Computed values

a-In–Ga–Zn–O with cation ratio In:Ga:Zn = 2:1:1, O atom (bonded to 2 In and 1 Ga at 1.84 to 2.12 Å), defect-free, quenched sample 3 by r2SCAN (remark: such values missed their lab check; a learned potential made the glass) -> ¹⁷O QCC (C_Q) 4.78 MHz, EFG asymmetry parameter η 0.44
amorphous gallium zinc oxide with an atomic Ga:Zn ratio of 2:1, O atom (bonded to 3 Ga; 2.75 Å from the defect) at an O vacancy holding two H (charge 0; as two H on metals; the missing O was bonded to 3 Ga; nearest metals Ga at 1.6 Å, Ga at 2.2 Å, Ga at 3.1 Å, Zn at 3.2 Å and Ga at 3.3 Å) by HSE06 on r2SCAN geometries (remark: such values missed their lab check; a learned potential made the glass) -> ¹⁷O QCC (C_Q) 5.70 MHz
low-density non-crystalline InGaZnO₄ (mass density 5.24 g/cm³), O atom (neighbours Zn at 1.97 Å (which has 4 O), Zn at 1.99 Å (4 O), In at 2.15 Å (4 O), In at 2.20 Å (6 O); 2.56 Å from the defect) at an O vacancy holding one H (charge +1; as H on metal; the missing O was bonded to 2 In and 1 Zn; nearest metals In at 2.0 Å, In at 2.1 Å, Zn at 2.2 Å, Zn at 3.1 Å and Ga at 3.2 Å) by HSE06 on r2SCAN geometries (remark: such values missed their lab check; a learned potential made the glass) -> ¹⁷O QCC (C_Q) 2.05 MHz, EFG asymmetry parameter η 0.73
amorphous indium zinc oxide with an atomic In:Zn ratio of 1:3, O atom (bonded to 2 In and 2 Zn; 3.88 Å from the defect) at an O vacancy (charge +2; the missing O was bonded to 2 In and 2 Zn; nearest metals In at 2.2 Å, Zn at 2.5 Å, Zn at 2.5 Å, In at 2.7 Å and In at 3.2 Å) by HSE06 on r2SCAN geometries (remark: such values missed their lab check; a learned potential made the glass) -> ¹⁷O QCC (C_Q) -0.96 MHz
amorphous gallium zinc oxide with an atomic Ga:Zn ratio of 1:5, O atom (bonded to 1 Ga and 3 Zn at 1.88 to 2.17 Å), defect-free, quenched sample 1 by r2SCAN (remark: such values missed their lab check; a learned potential made the glass; the sign means little, as η is near 1) -> ¹⁷O QCC (C_Q) -2.42 MHz, EFG asymmetry parameter η 0.98
amorphous indium gallium oxide with an atomic In:Ga ratio of 1:1, O atom (bonded to 1 In and 2 Ga; 2.35 Å from the defect) at an O vacancy holding two H (charge 0; as two H on metals; the missing O was bonded to 1 In and 2 Ga; nearest metals Ga at 1.9 Å, Ga at 2.0 Å, In at 2.2 Å, In at 3.5 Å and Ga at 3.7 Å) by HSE06 on r2SCAN geometries (remark: such values missed their lab check; a learned potential made the glass) -> ¹⁷O QCC (C_Q) 6.39 MHz
amorphous indium zinc oxide with an atomic In:Zn ratio of 1:1, O atom (bonded to 2 In and 2 Zn at 1.97 to 2.18 Å), defect-free, quenched sample 1 by r2SCAN with semicore states (remark: such values missed their lab check; a learned potential made the glass) -> ¹⁷O QCC (C_Q) -1.36 MHz
a-In–Ga–Zn–O with cation ratio In:Ga:Zn = 2:3:1, O atom (bonded to 3 Ga; 2.87 Å from the defect) at an O vacancy (charge +2; the missing O was bonded to 1 In, 2 Ga and 1 Zn; nearest metals Ga at 1.9 Å, Ga at 2.2 Å, Zn at 2.3 Å, In at 2.7 Å and Ga at 3.0 Å) by LAK on r2SCAN geometries (remark: such values missed their lab check; a learned potential made the glass) -> ¹⁷O QCC (C_Q) 5.36 MHz
a-In–Ga–Zn–O with cation ratio In:Ga:Zn = 3:1:1, O atom (bonded to 2 In and 2 Zn; 2.50 Å from the defect) at interstitial H (charge -1; as H on metal; nearest metals Zn at 1.6 Å, Zn at 1.7 Å, In at 2.6 Å, In at 2.7 Å and In at 3.5 Å) by LAK on r2SCAN geometries (remark: such values missed their lab check; a learned potential made the glass; usually not the lowest form at this charge; includes a lasting rearrangement of the glass) -> ¹⁷O QCC (C_Q) 2.35 MHz
a-In–Ga–Zn–O with cation ratio In:Ga:Zn = 1:3:2, O atom (bonded to 1 In and 2 Ga; 3.16 Å from the defect) at an O vacancy (charge +2; the missing O was bonded to 1 In, 1 Ga and 1 Zn; nearest metals In at 2.2 Å, Ga at 2.5 Å, Zn at 2.7 Å, Zn at 3.0 Å and Ga at 3.8 Å) by LAK on r2SCAN geometries (remark: such values missed their lab check; a learned potential made the glass; includes a lasting rearrangement of the glass) -> ¹⁷O QCC (C_Q) 5.16 MHz
amorphous In-Ga-Zn oxide (In:Ga:Zn = 1:3:6), O atom (bonded to 2 Ga and 1 Zn; 3.08 Å from the defect) at an O vacancy holding one H (charge -1; as H on metal; the missing O was bonded to 1 In, 2 Ga and 1 Zn; nearest metals Ga at 1.7 Å, Ga at 1.7 Å, Zn at 1.9 Å, In at 2.6 Å and Ga at 3.2 Å) by r2SCAN (remark: such values missed their lab check; a learned potential made the glass; metals trap two of the electrons, and in HSE06 such forms are almost never as stable as charge +1) -> ¹⁷O QCC (C_Q) 4.07 MHz, EFG asymmetry parameter η 0.64
amorphous indium gallium oxide with an atomic In:Ga ratio of 1:2, O atom (bonded to 1 In and 2 Ga; 3.96 Å from the defect) at an O vacancy holding one H (charge -1; as H on metal; the missing O was bonded to 4 In; nearest metals In at 2.0 Å, In at 2.1 Å, In at 2.2 Å, In at 2.8 Å and Ga at 3.3 Å) by LAK on r2SCAN geometries (remark: such values missed their lab check; a learned potential made the glass; metals trap two of the electrons, and in HSE06 such forms are almost never as stable as charge +1) -> ¹⁷O QCC (C_Q) 5.42 MHz
a-In–Ga–Zn–O with cation ratio In:Ga:Zn = 2:2:1, O atom (bonded to 2 Ga and 2 Zn at 1.87 to 2.12 Å), defect-free, quenched sample 7 by LAK on r2SCAN geometries (remark: such values missed their lab check; a learned potential made the glass; the sign means little, as η is near 1) -> ¹⁷O QCC (C_Q) -3.09 MHz
a-In–Ga–Zn–O with cation ratio In:Ga:Zn = 5:1:6, O atom (bonded to 1 In and 3 Zn; 3.27 Å from the defect) at interstitial H (charge +1; as a hydroxyl; nearest metals Zn at 2.4 Å, Zn at 2.4 Å, In at 2.5 Å, Zn at 2.8 Å and In at 2.9 Å) by r2SCAN (remark: such values missed their lab check; a learned potential made the glass) -> ¹⁷O QCC (C_Q) -2.73 MHz, EFG asymmetry parameter η 0.76
a-In–Ga–Zn–O with cation ratio In:Ga:Zn = 1:2:1, O atom (bonded to 2 Ga and 1 Zn at 1.82 to 1.97 Å), defect-free, quenched sample 4 by LAK on r2SCAN geometries (remark: such values missed their lab check; a learned potential made the glass) -> ¹⁷O QCC (C_Q) 4.81 MHz
amorphous indium gallium oxide with an atomic In:Ga ratio of 1:5, O atom (bonded to 1 In and 2 Ga; 3.76 Å from the defect) at an O vacancy holding two H (charge +2; as one H on metal and a hydroxyl; the missing O was bonded to 3 Ga; nearest metals Ga at 2.0 Å, Ga at 2.2 Å, Ga at 2.6 Å, Ga at 3.2 Å and Ga at 3.4 Å) by HSE06 on r2SCAN geometries (remark: such values missed their lab check; a learned potential made the glass) -> ¹⁷O QCC (C_Q) 6.64 MHz